At the HSE06 level, the (110) surface of TiRuRhIn (space group F-43m) (8.8 Å film) (remark: doubtful: it includes the strain energy of another functional's geometry) shows a surface energy γ of 2.17 J/m².